Calculated properties

CaGa2As2 in R-3m by DFT (PBE) → V/N 23.7 A^3/atom